DFT results

formula	symmetry	case	theory	plasma energy of the free electrons [eV]
In4Sn	R-3m	wavelength: 633, thickness: 10	r2SCAN, from the optical spectrum	8.93
Y2Au2Tl	P4/mbm	-	r2SCAN, from the optical spectrum	4.20
CaMgZn4	F-43m	-	r2SCAN, from the optical spectrum	6.23
NaMg2Pd2Pt	P4/mmm	wavelength: 633, thickness: 10	r2SCAN, from the optical spectrum	6.11
SrCu	P63/mmc	-	r2SCAN, from the optical spectrum	3.96
ScMgGe	Pnma	wavelength: 633, thickness: 10	PBE, from the optical spectrum	2.94
Mg2HfB6	P6/mmm	-	r2SCAN+rVV10, from the optical spectrum	5.18
SrCdSbP	P4/nmm	-	r2SCAN+rVV10, from the optical spectrum	4.48